First-principles data

Task: estimate the DFT (r2SCAN) result for wurtzite ZnSe in P63mc (+3% biaxial strain in the (0001) plane).
Answer: softest optical mode frequency at q = 0 (negative if unstable) 55.57 cm⁻¹

Task: estimate the MACE-MPA-0 (machine-learned potential) result for CeHg₂In₃Rh in P4̄m2, #115.
Answer: softest optical mode frequency at q = 0 (negative if unstable) 44.79 cm⁻¹

Q: What does DFT (PBEsol) give for wurtzite GaSb in P63mc (+3.38% shear strain between [1-100] and [11-20])?
A: The softest optical mode frequency at q = 0 (negative if unstable) is 35.86 cm⁻¹.

Task: estimate the PET-OMAD-S (machine-learned potential) result for ordered Mg₀.₅Cd₀.₅F₂ in Cmmm, #65 ((010)-plane biaxial strain: -1.5%).
Answer: softest optical mode frequency at q = 0 (negative if unstable) -63.30 cm⁻¹

Q: What does CHGNet 0.3.0 (machine-learned potential) give for Cu in Fd3̄m, #227?
A: The softest optical mode frequency at q = 0 (negative if unstable) is -101.2 cm⁻¹.

Q: What does SevenNet-0 (machine-learned potential) give for N₄Nb₂TaV in P4/mmm, #123?
A: The softest optical mode frequency at q = 0 (negative if unstable) is -202.8 cm⁻¹.

Task: estimate the PET-OMat-S (machine-learned potential) result for Co₃PdSi₄ in Pm, #6.
Answer: softest optical mode frequency at q = 0 (negative if unstable) 131.6 cm⁻¹

Q: What does DFT-LDA give for ordered Cd₀.₅Zn₀.₅Te in R3m, #160?
A: The softest optical mode frequency at q = 0 (negative if unstable) is 33.90 cm⁻¹.

Q: What does GFN1-xTB (tight binding) give for AlAs₈B₇ in Imm2, #44?
A: The softest optical mode frequency at q = 0 (negative if unstable) is -368.4 cm⁻¹.

Task: estimate the DFT (PBE) result for BiO₄Sb in Cmmm, #65 ([010] axis strained uniaxially by +2.4%).
Answer: softest optical mode frequency at q = 0 (negative if unstable) 77.02 cm⁻¹ and mean clamped-ion dielectric constant 6.355

Q: What does DFT (PBEsol) give for orthorhombic perovskite BaO₃Ti (remark: doubtful)?
A: The softest optical mode frequency at q = 0 (negative if unstable) is -73.34 cm⁻¹.

Task: estimate the DFT (PBE) result for tetragonal YOCl in P4/nmm (+1.5% biaxial strain in the (110) plane).
Answer: softest optical mode frequency at q = 0 (negative if unstable) 67.43 cm⁻¹, mean clamped-ion dielectric constant 4.209 and n_avg (long-wavelength limit, mean over directions) 2.052

Q: What does DFT (PBE) give for CaHI in P6₃/mmc, #194?
A: The softest optical mode frequency at q = 0 (negative if unstable) is 52.67 cm⁻¹ and the mean clamped-ion dielectric constant is 5.016.

Q: What does GFN1-xTB (tight binding) give for ordered AlP₀.₅As₀.₅ in Cm, #8?
A: The softest optical mode frequency at q = 0 (negative if unstable) is 58.04 cm⁻¹.

Q: What does DFT (PBE) give for CGa₂S in R3m, #160 ([0001] axis strained uniaxially by -1%)?
A: The softest optical mode frequency at q = 0 (negative if unstable) is 101.4 cm⁻¹.

Task: estimate the DFT (PBEsol) result for AlCMoTi in P3̄m1, #164 (at 2 GPa).
Answer: softest optical mode frequency at q = 0 (negative if unstable) 96.55 cm⁻¹